DFT results

We ran r2SCAN on HSE06 geometries on Sb_Ga in wurtzite gallium(III) nitride (P63mc) (charge +1, spin 1/2, about C3v symmetry, nucleus: Ga with 4 N at 1.95 Å, 3.05 Å from the atom with the most spin) (remark: the isotropic part lacks core polarization; in a test radical the isotropic part was over 25% off the all-electron value) and found that its gallium-69 contact hyperfine constant is -6.28 MHz and its dipolar hyperfine coupling T(⁶⁹Ga) (A∥ = A_iso + 2T) is 0.34 MHz.
We ran r2SCAN on HSE06 geometries on Va_Ga in beta-gallia (C2/m) (charge +1, spin 1, on the Ga site with 4 O at a mean 1.84 Å, about C1 symmetry, nucleus: Ga with 6 O at 1.90 to 2.12 Å, 1.97 Å from the atom with the most spin) (remark: a lower, rearranged state exists; the state is in doubt; the isotropic part lacks core polarization; in a test radical the isotropic part was over 25% off the all-electron value) and found that its gallium-69 contact hyperfine constant is -43.6 MHz and its dipolar hyperfine coupling T(⁶⁹Ga) (A∥ = A_iso + 2T) is -0.55 MHz.
When interstitial F in InGaZnO4 (P2/m) (Ga and Zn ordered in rows, charge 0, spin 1/2, about Cs symmetry, nucleus: Ga with 4 O at 1.81 to 1.86 Å, 1.81 Å from the atom with the most spin) is calculated with DD-PBE0 on HSE06 geometries (remark: the isotropic part lacks core polarization), the gallium-69 contact hyperfine constant is -78.6 MHz and the dipolar hyperfine coupling T(⁶⁹Ga) (A∥ = A_iso + 2T) is 1.51 MHz.
When a nearest-neighbor Va_P–Va_Ga pair in zinc-blende gallium(III) phosphide (charge +2, spin 1, about Cs symmetry, nucleus: Ga with 4 P at 2.35 to 2.37 Å, 4.43 Å from the atom with the most spin, mean of 2 alike) is calculated with r2SCAN on HSE06 geometries (remark: the isotropic part lacks core polarization; in a test radical the isotropic part was over 25% off the all-electron value), the gallium-69 contact hyperfine constant is -19.5 MHz and the dipolar hyperfine coupling T(⁶⁹Ga) (A∥ = A_iso + 2T) is 0.75 MHz.